First-principles data

MgBaGeS$_{4}$ in I$\bar{4}$, No. 82 / DFT (r2SCAN) / magnetization M 0.00 μB per atom
ScOCl in Pmmn / vdW-DF3-opt2 / mass density 2.91 g/cm³ / E$_{compound}$ − E$_{competing}$ phases 19 meV/atom